formula; space group; functional; average distance from the Cu site to its 8 nearest neighbors [Å]
InCu₂Sb; #11; r2SCAN; 2.718